Computed values

| Compound | Symmetry | Method | B<sub>0</sub> [GPa] | experiment |
|---|---|---|---|---|
| NaTl3S2 | Pmc21 | r²SCAN+rVV10 | 22 | - |
| Na<sub>2</sub>Rh<sub>12</sub>Si<sub>7</sub> | P-6 | r2SCAN | 185 | - |
| ReIrGa<sub>2</sub> | Fm-3m | r2SCAN | 237 | - |
| Hf9Mo4Ge | P63/mmc | r2SCAN | 144 | - |
| Ca3Pd4As4 | Immm | r2SCAN | 86 | - |
| Y<sub>3</sub>NiTe | C2/m | r2SCAN | 58 | - |
| Gd<sub>2</sub>MgIr<sub>2</sub> | P4/mbm | r2SCAN | 103 | - |
| NaAg<sub>8</sub>Al<sub>4</sub> | I4/mmm | r2SCAN | 87 | - |
| YNi4Pt | Cmmm | r2SCAN | 174 | - |
| Sr<sub>2</sub>Pt<sub>4</sub>SiAs<sub>2</sub> | I-4m2 | r2SCAN | 111 | - |
| Sc<sub>2</sub>GeTe<sub>4</sub> | C2/m | r²SCAN+rVV10 | 43 | - |
| YNiGe2 | Cmcm | r2SCAN | 110 | - |
| Sr<sub>2</sub>La<sub>8</sub>TiSi<sub>5</sub>O<sub>26</sub> | P1 | r2SCAN | 120 | - |
| ordered Sr<sub>0.25</sub>Ca<sub>0.75</sub>O | Pm-3m | r2SCAN | 110 | - |
| Tb<sub>2</sub>Zn<sub>2</sub>Ga<sub>3</sub> | Cmcm | r2SCAN | 83 | - |
| HoSbTe<sub>3</sub> | R3m | r²SCAN+D4 | 29 | - |
| Fe14CoGa | Cmmm | r2SCAN | 175 | - |
| HfGeS | P4/nmm | r²SCAN+rVV10 | 138 | - |
| La<sub>5</sub>InTe<sub>4</sub> | I4/m | r²SCAN+rVV10 | 56 | - |
| alpha-TiCr<sub>2</sub> | - | PBEsol | 215 | TiCr2 (C14, P63/mmc): bulk modulus = 159 GPa |
| KLiBi2S4 | Cmcm | r²SCAN+rVV10 | 47 | - |
| Cs<sub>3</sub>Pt<sub>2</sub>Hg<sub>7</sub> | I4/mmm | r²SCAN+rVV10 | 30 | - |
| Sr7Cu16FeO24 | Cm | r²SCAN+U | 100 | - |
| ScZrCoSi<sub>2</sub> | C2/m | r2SCAN | 142 | - |